HfO2 (Pca21), La on Hf's site next to interstitial H, charge +1, spin 1/2, about C1 symmetry, nucleus: Hf with 7 O at 2.02 to 2.24 Å, 2.11 Å from the atom with the most spin | r2SCAN on HSE06 geometries (remark: a lower, rearranged state exists; the electron may be partly the host's own) | net unpaired spin inside the atomic Voronoi polyhedron: -0.011 electrons